Calculated properties

At the SevenNet-l3i5 (machine-learned potential) level, SnGa₂ZnSr (Imm2, #44) shows a shear modulus (Hill average) of 11.31 GPa, a Young's modulus (Hill average) of 31.20 GPa, a Poisson's ratio (Hill average) of 0.380, a longitudinal speed of sound in a polycrystal of 3.163 km/s, a transverse speed of sound in a polycrystal of 1.393 km/s and an elastic Debye temperature of 163.6 K.

At the EAM (force field) level, PtTa₄ (Fmmm, #69) (remark: doubtful: it relaxed to a cell whose proportions differ from the given one's by over 8%) shows a shear modulus (Hill average) of 57.86 GPa, a Young's modulus (Hill average) of 157.8 GPa, a Poisson's ratio (Hill average) of 0.364, a longitudinal speed of sound in a polycrystal of 3.962 km/s, a transverse speed of sound in a polycrystal of 1.832 km/s and an elastic Debye temperature of 235.7 K.